DFT results

Nb2Ta2AsP3 [Cm, no. 8], -2.4% biaxial strain in the (010) plane
functional: optB88-vdW
remark: doubtful
average DOS within approximately ±0.2 eV of the Fermi level: 0.117 states/eV per atom